With rev-vdW-DF2, we obtain for a single Ge dopant replacing a host atom 1.4 Å under the Mo(100) surface (remark: run without spin, though it may be magnetic) a height of Ge above the clean surface's top atoms of -1.45 Å, a displacement of Ge from the lattice site of 0.22 Å, a distance from Ge to the nearest Mo of 2.52 Å, a Bader charge of Ge of -0.42 e and a largest displacement of a host atom of 0.40 Å.